DFT results

Sr-doped wurtzite Zn0.67Mg0.33O with Sr on 4.17% of cation sites (stress-free, Zn30Mg16Sr2O48 SQS supercell, one configuration, monodomain) was studied in r²SCAN (remark: not checked against measurements), where its piezoelectric stress coefficient e33 equals 1.44 C/m2, its piezoelectric stress coefficient e31 equals -0.62 C/m2, its piezoelectric stress coefficient e15 equals -0.46 C/m2 and its clamped-film piezoelectric coefficient e31,f equals -1.44 C/m2.
Within HSE, Ca-Zr co-doped wurtzite Al0.75Sc0.25N with 4.17% Ca and 4.17% Zr on the cation sites (stress-free, Al32Sc12Zr2Ca2N48 SQS supercell, one configuration, monodomain) (remark: not checked against measurements) is found to have a piezoelectric stress coefficient e33 of 2.32 C/m2, a piezoelectric stress coefficient e31 of -0.70 C/m2, a piezoelectric stress coefficient e15 of -0.30 C/m2 and a clamped-film piezoelectric coefficient e31,f of -2.04 C/m2.
Within HSE, Zn-Si co-doped wurtzite GaN with 12.5% Zn and 12.5% Si on the cation sites (stress-free, Ga36Zn6Si6N48 SQS supercell, one configuration, monodomain) (remark: not checked against measurements) is found to have a piezoelectric stress coefficient e33 of 0.70 C/m2, a piezoelectric stress coefficient e31 of -0.41 C/m2, a piezoelectric stress coefficient e15 of -0.28 C/m2 and a clamped-film piezoelectric coefficient e31,f of -0.58 C/m2.
Within GGA-PBEsol, wurtzite ZnO with Li on 25% of the cation sites and Sc on 25% of the cation sites (stress-free, one quasi-random Zn24Li12Sc12O48 cell, single domain) (remark: not checked against measurements) is found to have a piezoelectric stress coefficient e33 of 2.71 C/m2, a piezoelectric stress coefficient e31 of -0.53 C/m2, a piezoelectric stress coefficient e15 of -0.27 C/m2 and a clamped-film piezoelectric coefficient e31,f of -3.02 C/m2.
Within HSE, Ca-doped wurtzite ZnO with Ca on 25% of cation sites (stress-free, Zn36Ca12O48 SQS supercell, one configuration, monodomain) (remark: not checked against measurements) is found to have a piezoelectric stress coefficient e33 of 1.61 C/m2, a piezoelectric stress coefficient e31 of -0.58 C/m2, a piezoelectric stress coefficient e15 of -0.39 C/m2 and a clamped-film piezoelectric coefficient e31,f of -1.68 C/m2.
Within r²SCAN+rVV10, polar orthorhombic (Pca21) HfO2 with Lu on 12.5% of the cation sites and Ta on 12.5% of the cation sites (stress-free, one quasi-random Hf24Lu4Ta4O64 cell, single domain, axis 1 the long one and 3 along the polarization as counted from fluorite) (remark: not checked against measurements) is found to have a piezoelectric stress coefficient e33 of -1.42 C/m2, a piezoelectric stress coefficient e31 of -1.75 C/m2, a piezoelectric stress coefficient e32 of -1.46 C/m2, a piezoelectric stress coefficient e15 of -0.26 C/m2 and a piezoelectric stress coefficient e24 of 0.68 C/m2.
wurtzite AlN with Ca on 16.7% of the cation sites and Ti on 16.7% of the cation sites ((0001) film at -2% biaxial strain, one quasi-random Al32Ca8Ti8N48 cell, single domain) was studied in r²SCAN+rVV10 (remark: not checked against measurements), where its piezoelectric stress coefficient e33 equals 1.13 C/m2, its piezoelectric stress coefficient e31 equals -0.71 C/m2, its piezoelectric stress coefficient e15 equals -0.43 C/m2 and its clamped-film piezoelectric coefficient e31,f equals -1.19 C/m2.
Within r²SCAN, wurtzite Ga0.75Sc0.25N with B on 4.17% of the cation sites (stress-free, one quasi-random Ga34Sc12B2N48 cell, single domain) (remark: not checked against measurements) is found to have a piezoelectric stress coefficient e33 of 1.36 C/m2, a piezoelectric stress coefficient e31 of -0.46 C/m2, a piezoelectric stress coefficient e15 of -0.21 C/m2 and a clamped-film piezoelectric coefficient e31,f of -1.07 C/m2.